First-principles data

Within r2SCAN ΔSCF on r2SCAN+rVV10 geometries, a surface Al atom (bonded to 3 O, and to 2 O of the adsorbate; 0.5 Å below the adsorbate-free surface's top heavy atom) beside reacted acetylacetone (enol) (split into C5H7O2 (on Al) and H (on O)) on bare, unpassivated amorphous Al2O3 (coverage 0.90 per nm²) (remark: one small patch, and a learned potential made the glass; other products may be lower) is found to have an Al 2p3/2 binding energy shift relative to the substrate peak of -0.02 eV, an initial-state contribution to the substrate-referenced aluminum 2p3/2 binding-energy shift of -0.17 eV and a final-state (screening) contribution to the Al 2p3/2 binding energy shift from the substrate line of 0.15 eV.
An Al atom (bonded to 3 C, and to F of the surface) of intact adsorbed AlMe3 on AlN(0001) with 3/4 ML of F (1 ML = one per top-layer Al atom) (coverage 1.00 per nm²) was studied in r2SCAN ΔSCF on r2SCAN+rVV10 geometries (remark: not checked against measurements; the slab has an unscreened polarization field; a bond of the surface opens), where its ΔBE(Al 2p3/2) vs. Al bonded to 3 C in AlMe3(g) equals 1.46 eV, its initial-state effect on the Al 2p3/2 CLBE shift, referenced to Al bonded to 3 C in AlMe3 vapor equals 2.70 eV and its aluminum 2p3/2 core-level shift, final-state component, relative to Al bonded to 3 C in gaseous trimethylaluminum (TMA) equals -1.24 eV.
An Al atom (in CH3AlCl; bonded to C and Cl, and to 2 Cl of the surface) of reacted AlMe2Cl (split into CH3AlCl2 (with Cl from the slab, on Cl) and CH3 (on Si)) on α-cristobalite SiO2(101) slab with a surface Cl density of 4.9 atoms/nm² (coverage 0.61 per nm²) was studied in HSE06 ΔSCF on r2SCAN+rVV10 geometries (remark: not checked against measurements; other products may be lower), where its Al 2p3/2 binding energy shift relative to Al bonded to 2 C and Cl in gas-phase AlMe2Cl equals -0.20 eV.